First-principles data

Formula  System  Method  Paramagnet's gap by DMFT [eV]  Paramagnet's largest lasting local moment along one axis by DMFT [μB]  Largest instantaneous local moment along one axis by DMFT [μB]  experiment
D8₈ Mn5Si3  double counting: fixed, kelvin: 600  PBEsol+DMFT at 600 K with a fixed double counting, paramagnetic  0.0  2.6  3.04  Mn5Si3 (P63/mcm): band gap = 0 eV (metallic, no gap)